Calculated properties

| Compound | Space group | Case | Method | Remark | Result |
|---|---|---|---|---|---|
| GaAlAsSb | R3m | Pb_{Ga} (next to 4 As), 1 of 8 replaced | HSE06 | doubtful: it includes the strain energy of another functional's geometry | ΔE_sub 1.55 eV |
| HfTi5N6 | P4/mmm | S_{N} (site 3 of 4), 1 of 24 replaced | HSE06 | - | average DOS within approximately ±0.4 eV of the Fermi level 0.318 states/eV per atom |
| Sb2OS2 | Cmc2_1 | (110) facet, film thickness 11.1 Å | MACE-MPA-0+D3(BJ) (machine-learned potential) | - | surface energy γ 0.46 J/m^2 |
| MgZn4O5 | R3m | N substituting for O (site 4 of 5), 6.67% N | LDA | doubtful: the moment doesn't fit the electron count, so bands are partly filled on this k-mesh | net spin magnetic moment per cell 0.741 Bohr magnetons; maximum local spin moment 0.318 Bohr magnetons |
| Y5Ru4Ga | P4/mmm | - | mTASK | - | average DOS within approximately ±0.4 eV of the Fermi level 0.548 states/eV per atom |
| Si3GeC2 | Cmc21 | - | LDA | - | formation energy 0.05 eV atom⁻¹ |
| Zr4C3O | Cmmm | H_{i}×, pure-element reservoirs, 32-atom supercell | r2SCAN | - | defect formation energy 1.10 eV |
| TiNbVSn | F-43m | - | SevenNet-l3i5 (machine-learned potential) | - | longitudinal acoustic velocity (polycrystalline average) 4.745 km/s; vt (polycrystal) 1.685 km/s; Debye temperature derived from elastic moduli 220.0 K |